First-principles data

| Crystal | Functional | Remark | Thermochemical threshold energy at 0 K [eV] |
|---|---|---|---|
| gas-phase ion-pair formation e⁻ + Si(NMe2)2(OH) → Si(NMe2)2⁺ + OH⁻ + e⁻ | CCSD(T)//ωB97X-D3(BJ) | not checked against measurements | 9.18 |
| gas-phase ion-pair formation e⁻ + MgCl(NHtBu) → Mg(NHtBu)⁺ (rearranged) + Cl⁻ + e⁻ | CCSD(T)//ωB97X-D3(BJ) | not checked against measurements | 7.95 |